Simulation summary

- Pb2SnSSe2 in I4mm: DFT (r2SCAN) me* 0.41 m_0
- AgAuCuPSe₄ in I4̄, no. 82: DFT (r2SCAN) (remark: doubtful: the gap is so narrow that the bands may be inverted) me* 0.04 m_0
- SrLaAgSe3 in Cmcm: DFT-PBEsol me* 1.07 m_0
- ordered Mg₀.₂₅Zn₀.₇₅S₀.₅Te₀.₅ in R3m, no. 160: DFT (r2SCAN) me* 0.18 m_0
- ordered Rb₀.₅Cs₀.₅IO₃ in Pm, no. 6: DFT (r2SCAN) me* 0.59 m_0
- Ba3SrTaNbSe9 in P3m1: DFT (r2SCAN) me* 0.31 m_0
- ordered AlP₀.₂Sb₀.₈ in R3m, no. 160: DFT-PBEsol (remark: doubtful: the gap is so narrow that the bands may be inverted) me* 0.13 m_0
- Zn2In3AlO8 in R-3m: DFT-PBEsol me* 0.21 m_0
- Ba2RuInO6 in Fm-3m: HSEsol (remark: not the ground state) me* 1.44 m_0
- Hf₂HgI₂Br₂ in C2/m, no. 12: DFT (LDA) me* 0.37 m_0
- Ba₂RhVO₆ in Fm3̄m, no. 225: DFT (r2SCAN) (remark: doubtful) me* 0.33 m_0
- MgTiRhTl in F4̄3m, no. 216: mTASK me* 1.32 m_0
- Na₂RaSnSe₄ in I4̄2m, no. 121: r2SCAN+D3(BJ) me* 0.28 m_0
- LiBaSb in P6̄m2, no. 187: DFT (r2SCAN) (remark: doubtful) me* 0.20 m_0
- HfSn₂S₃Se₃ in P3m1, no. 156: optB88-vdW me* 0.44 m_0
- MgCdZnO3 in P3m1: r2SCAN-L me* 0.20 m_0
- Si₃H₁₂GaN in R3m, no. 160: rVV10 me* 1.02 m_0
- SrAs₂Se₃S in P1, no. 1: DFT-PBEsol me* 0.23 m_0
- ordered Hg₀.₂₅Mg₀.₇₅S₀.₇₅Se₀.₂₅ in R3m, no. 160: DFT (r2SCAN) me* 0.21 m_0
- GeSn4SeTe4 in I4mm: DFT (r2SCAN) me* 0.17 m_0
- AgNaSn₂I₆ in R3, no. 146: SCAN+rVV10 me* 0.52 m_0
- K₂SrSiO₄ in I4̄2m, no. 121: DFT-PBEsol me* 0.46 m_0
- K₂AcSbSe₄ in P2/m, no. 10: mBEEF (remark: doubtful) me* 0.33 m_0
- Mg2PbSnS4 in P2/m: DFT-PBEsol (remark: doubtful) me* 0.30 m_0
- KScC₂O₆ in R3̄, no. 148: vdW-DF2 me* 1.32 m_0
- Cs₂PbSeSO₈ in R3m, no. 160: mBJ me* 0.94 m_0
- B₂GaAl₂N₅ in I4̄m2, no. 119: revTPSS me* 0.50 m_0
- AgCdAlSe₃ in Cm, no. 8: DFT-PBEsol (remark: doubtful: the gap is so narrow that the bands may be inverted) me* 0.07 m_0
- ordered Sr₂NCl₀.₅I₀.₅ in R3̄m, no. 166: DFT-PBEsol me* 0.51 m_0
- Sr₂SF₂ in I4/mmm, no. 139: r2SCAN+D4 me* 0.76 m_0
- Sc5GaN6 in Cm: DFT-PBEsol (remark: doubtful) me* 0.90 m_0
- ordered In₀.₆Al₀.₄P in R3m, no. 160: DFT-PBEsol (remark: doubtful) me* 0.37 m_0